DFT results

Task: estimate the HSE result for orthorhombic K3AuSn4 (space group Pmmn) (P = 2 GPa).
Answer: longest distance from Sn to its first shell of neighbours 3.127 Å and change in volume -9.931 %

Q: What does PET-OMat-S (machine-learned potential) give for rhombohedral K5CuSb2 (space group R-3m)?
A: The formation energy is -0.37 eV per atom.

Task: estimate the DFT-LDA result for Ga5Al3PSb7 (space group Pmm2).
Answer: formation energy -0.16 eV per atom

Q: What does GGA-PBEsol give for tetragonal La3Mg4Y (space group P4/mmm) (fixed Sr3Mg4Y cell)?
A: The bulk modulus is 24 GPa.

Q: What does MACE-MPA-0 (machine-learned potential) give for orthorhombic Al2ZrO5 (space group Cmcm)?
A: The formation energy is -3.24 eV per atom.

Q: What does HSE give for tetragonal Co2Pt3Ni2 (space group I4mm) (uniaxially strained by -1.2% along [110]) (remark: doubtful: the cell isn't fully relaxed)?
A: The density of states within about 0.2 eV of the Fermi level is 0.344 states/eV per atom, the spin polarisation near the Fermi level is -28.78 %, the largest spin moment on one atom is 2.460 μB, the energy relative to the unstrained cell is -26.39 meV/atom and the uniaxial stress, positive in tension is 0.052 GPa.

Q: What does HSE give for Lu2InSi2 (space group Immm) (on the lattice of Lu2AlSi2)?
A: The density of states within about 0.2 eV of the Fermi level is 0.282 states/eV per atom.

Q: What does r²SCAN+rVV10 give for VNi (space group I41/amd)?
A: The net magnetic moment is 0.77 μB per atom.

Task: estimate the r²SCAN+D3(BJ) result for monoclinic ordered HfSe2.5S0.5 (space group Pm).
Answer: computed smallest direct gap 0.831 eV

Task: estimate the AM05 result for tetragonal Ta2In (space group I4/mmm).
Answer: volume 18.7 Å³ per atom

Q: What does rVV10 give for La2SnBr2 (space group R-3m) (-2% biaxial strain in the (0001) plane) (remark: doubtful: the gap is so narrow that the bands may be crossed or inverted)?
A: The computed band gap is 0.04 eV.

Q: What does GGA-PBEsol give for tetragonal ordered BeCd0.5Hg0.5Se2 (space group I-42m)?
A: The elastic constant C13 is 53.44 GPa, the elastic constant C33 is 98.60 GPa, the elastic constant C44 is 34.48 GPa, the Poisson's ratio (Hill average) is 0.317, the longitudinal speed of sound in a polycrystal is 4.045 km/s and the transverse speed of sound in a polycrystal is 2.092 km/s.

Q: What does HSE give for tetragonal MgPbHg2Te4 (space group I-42m)?
A: The computed smallest direct gap is 1.587 eV and the hole mass (harmonic mean over directions) is 0.546 m_e.

Q: What does DFT-LDA give for monoclinic Au8Zn2Sn (space group C2/m)?
A: The computed band gap is 0.00 eV.

Q: What does r²SCAN give for rhombohedral ordered Cd0.375Hg0.125Zn0.5Se (space group R3m) (P = 1.5 GPa)?
A: The computed smallest direct gap is 0.658 eV.

Q: What does r²SCAN give for cubic TiTaFeCo (space group F-43m)?
A: The formation energy is -0.23 eV per atom.